Crystal, Symmetry, Method, Result, experiment
rhombohedral NbSi₂P₄, #160, r²SCAN+D4, calculated density 3.36 g cm⁻³; total DOS at the Fermi energy 0.317 per eV per atom, -
orthorhombic KNi₂CoO₆, #63, r²SCAN+U, calculated density 4.03 g cm⁻³; formation energy ΔEcp relative to the most competing phases -29 meV/atom, -
RbGeF3, Pna21, r2SCAN, calculated density 3.65 g cm⁻³; formation energy ΔEcp relative to the most competing phases 73 meV/atom; cohesive energy per atom 4.08 eV/atom, -
triclinic ordered K₀.₂₅Na₂.₇₅AlF₆, #1, r2SCAN, calculated density 3.01 g cm⁻³; formation energy ΔEcp relative to the most competing phases 10 meV/atom; cohesive energy per atom 4.61 eV/atom, -
tetragonal Sr₂GaNbO₆, #87, r2SCAN, calculated density 5.88 g cm⁻³; formation energy ΔEcp relative to the most competing phases -28 meV/atom; cohesive energy per atom 5.97 eV/atom, -
cubic NiIrSi, #216, r2SCAN, calculated density 11.49 g cm⁻³; formation energy ΔEcp relative to the most competing phases -10 meV/atom; cohesive energy per atom 6.06 eV/atom; total DOS at the Fermi energy 0.39 per eV per atom, -
cubic PtAg₃, #221, r2SCAN, calculated density 12.95 g cm⁻³; formation energy ΔEcp relative to the most competing phases 27 meV/atom; cohesive energy per atom 3.59 eV/atom; total DOS at the Fermi energy 0.30 per eV per atom, -
orthorhombic K₃As₇, #36, r2SCAN, calculated density 3.09 g cm⁻³; formation energy ΔEcp relative to the most competing phases 59 meV/atom; cohesive energy per atom 2.67 eV/atom, -
Zr3C2Cl2, R-3m, r2SCAN, calculated density 5.06 g cm⁻³; formation energy ΔEcp relative to the most competing phases -14 meV/atom; cohesive energy per atom 6.51 eV/atom; total DOS at the Fermi energy 0.22 per eV per atom, -
PaTe5, Cmcm, rev-vdW-DF2, calculated density 6.63 g cm⁻³; formation energy ΔEcp relative to the most competing phases 71 meV/atom; total DOS at the Fermi energy 0.60 per eV per atom, -
hexagonal Na₃Cu₇O₅, #190, r²SCAN+U, calculated density 4.68 g cm⁻³, -
high-pressure orthorhombic WO₂, -, r²SCAN+U, calculated density 10.94 g cm⁻³; formation energy ΔEcp relative to the most competing phases 113 meV/atom, WO2 (P21/c): density 11.05 g/cm³